Calculated properties

formula; symmetry; case; functional; result
A15 V3Ir; Pm-3n; -; DFT-HSE06; density of electronic states g(E) within roughly 0.2 eV on either side of the Fermi level 0.341 states/eV per atom
TiMoAu; P4/nmm, No. 129; -; DFT (LDA); density of electronic states g(E) within roughly 0.2 eV on either side of the Fermi level 0.530 states/eV per atom
In4AlPBi4; I-4m2, No. 119; -; r²SCAN+SOC; density of electronic states g(E) within roughly 0.2 eV on either side of the Fermi level 0.065 states/eV per atom
WNi3Zn2; P4/mmm, No. 123; -; TPSS; density of electronic states g(E) within roughly 0.2 eV on either side of the Fermi level 0.530 states/eV per atom
1T-VTe2; P-3m1; +2.25% shear strain between [1-100] and [11-20]; r²SCAN+D3(BJ); "density of electronic states g(E) within roughly 0.2 eV on either side of the Fermi level 0.508 states/eV per atom; mean magnitude of the group velocity on the Fermi surface 3.169 10⁵ m/s; DOS spin polarization near E_F 59.84 %; highest spin magnetic moment among all atomic sites 1.635 Bohr magnetons; E(ε) − E(0) -6.585 meV atom⁻¹; stress in shear -0.756 GPa"
MgAgAl4; C2/m, No. 12; +2.4% biaxial strain parallel to (001), zero out-of-plane strain; LDA (VWN); density of electronic states g(E) within roughly 0.2 eV on either side of the Fermi level 0.382 states/eV per atom
Ti6Si2C; P-62m, No. 189; -; GAM; density of electronic states g(E) within roughly 0.2 eV on either side of the Fermi level 0.398 states/eV per atom
Sb3GaN2As2; Amm2, No. 38; at the lattice parameters of In3GaN2As2; DFT-HSE06; density of electronic states g(E) within roughly 0.2 eV on either side of the Fermi level 0.301 states/eV per atom
Zr2Au2GaAl; P-6m2, No. 187; -; SG4; density of electronic states g(E) within roughly 0.2 eV on either side of the Fermi level 0.762 states/eV per atom
CoPdAg2In; P3m1, No. 156; -; DFT-r2SCAN; "density of electronic states g(E) within roughly 0.2 eV on either side of the Fermi level 0.495 states/eV per atom; DOS spin polarization near E_F -25.52 %; highest spin magnetic moment among all atomic sites 2.090 Bohr magnetons"
MoPt; Pmma, No. 51; +1.2% shear, axes [010] and [001]; DFT (LDA); "density of electronic states g(E) within roughly 0.2 eV on either side of the Fermi level 0.731 states/eV per atom; mean magnitude of the group velocity on the Fermi surface 3.801 10⁵ m/s; E(ε) − E(0) 0.945 meV atom⁻¹; stress in shear 1.746 GPa"
HfCdZn4; P4/mmm, No. 123; -; DFT-HSE06; density of electronic states g(E) within roughly 0.2 eV on either side of the Fermi level 0.202 states/eV per atom
Ga5N4As; I-4m2, No. 119; -; DFT-r2SCAN; density of electronic states g(E) within roughly 0.2 eV on either side of the Fermi level 0.070 states/eV per atom
DyRh2PtB; P4/mmm, No. 123; -; PBEsol+SOC; "density of electronic states g(E) within roughly 0.2 eV on either side of the Fermi level 1.747 states/eV per atom; highest spin magnetic moment among all atomic sites 4.680 Bohr magnetons; magnitude of the largest atomic orbital magnetic moment 3.107 Bohr magnetons"
ScZnGaAl; Pmmm, No. 47; -; MS-PBEl; "density of electronic states g(E) within roughly 0.2 eV on either side of the Fermi level 0.290 states/eV per atom; mean magnitude of the group velocity on the Fermi surface 8.002 10⁵ m/s"
Pt3SeS3Te2; P3m1, No. 156; +2.4% (0001) biaxial strain; MS-PBEl; density of electronic states g(E) within roughly 0.2 eV on either side of the Fermi level 0.386 states/eV per atom